Simulation summary

[DFT-PBEsol] VCr2O4 (space group No. 227): net magnetization = 1.25 μ_B/atom